Calculated properties

We ran harmonic transition-state theory on optB88-vdW//rev-vdW-DF2 on the reaction Ni(EtCp)* + O* → Ni* + cyclo[C(CH2CH3)(O)CHCHCHCH]* on Ni(111) (remark: the same calculation in rev-vdW-DF2 missed its lab check on barriers; close to its periodic image, so may depend on the cell's size; DFT didn't follow the whole path) and found that its log10 of the forward rate constant in s⁻¹ at 200 °C, per site at unit coverages is -8.9, its log10 of the forward rate constant in s⁻¹ at 300 °C, per site at unit coverages is -5.2, its log10 of the forward rate constant in s⁻¹ at 400 °C, per site at unit coverages is -2.6 and its log10 of the reverse reaction rate per site in s⁻¹ at unit coverages and 300 °C is 7.3.
When CH₂CC* → CHCC* + H* on the Sc/Si-terminated ScSi(010) surface (lattice constants c < a < b) is calculated with harmonic transition-state theory on rev-vdW-DF2 (remark: this method missed its lab check on barriers), the log10 kf(200 °C) in s⁻¹ is 1.9, the log10 kf(300 °C) in s⁻¹ is 4.0 and the log10 kf(400 °C) in s⁻¹ is 5.4.